* La$_{3}$CuGeSe$_{7}$ (P6$_{3}$), (0001) slab: r²SCAN (remark: may be polar) surface energy γ 0.61 J/m²
* LaAlSi (P4/nmm), (001) slab: r²SCAN surface energy γ 0.85 J/m²
* Cs$_{2}$YbCl$_{4}$ (I4/mmm), (112) slab: r²SCAN+rVV10 (remark: may be polar) surface energy γ 0.51 J/m²
* YPb$_{2}$ (Cmcm), (111) slab: PBE surface energy γ 0.68 J/m²
* RhPtGe (Pnma), (101) slab: r²SCAN surface energy γ 1.80 J/m²
* CaLa3AlSi5 (Amm2), (001) surface: r²SCAN surface energy γ 0.61 J/m²
* RaAuAs (Cmcm), (201) slab: r²SCAN+rVV10 surface energy γ 0.69 J/m²
* SrPt (P6$_{3}$/mmc), (10$\bar{1}$0) slab: r²SCAN surface energy γ 0.74 J/m²
* BiTh$_{2}$N$_{2}$ (I4/mmm), (101) slab: r²SCAN+rVV10 surface energy γ 1.14 J/m²
* MgAl$_{2}$O$_{4}$ spinel (Fd$\bar{3}$m), (311) slab: r²SCAN (remark: may be polar) surface energy γ 2.04 J/m² [experiment: MgAl2O4 (spinel, Fd-3m): mean surface energy 1.8 J/m² (surface enthalpy, average over faces, derived indirectly, oxide melt solution calorimetry)]
* γ′-Ni3Al (Pm-3m), (111) surface, no spin: PBE surface energy γ 1.88 J/m²
* Pt$_{2}$Al (Fm$\bar{3}$m), (111) slab: PBE surface energy γ 1.58 J/m²